First-principles data

Formula, Symmetry, Method, Result
Hg3FeO2F6, R-3m, r2SCAN+U+rVV10, shear modulus μ 22.8 GPa; Young's modulus of elasticity 62.7 GPa; negative ratio of transverse to axial strain 0.37; ρ_calc 8.17 g/cm^3; K 80.0 GPa; A^U 1.3
Zr-Ta-Mo compound ZrTa4Mo5, "P4/mmm, tetragonal", DFT (r2SCAN), stiffness matrix element C11 339 GPa; stiffness matrix element C12 163 GPa; stiffness matrix element C13 149 GPa; stiffness matrix element C33 330 GPa; stiffness matrix element C44 43.1 GPa; stiffness matrix element C66 43.4 GPa
Ca-Mg-Au compound CaMgAu4, "P6/mmm, hexagonal", DFT (r2SCAN), wavelength of the dip in reflectivity 410 nm; dip reflectivity R_dip 36 %
ZrOTe, "P4/nmm, tetragonal", r2SCAN+rVV10, hole effective mass mh* in the (001) plane 0.33 m₀; hole effective mass along c 1.4 m₀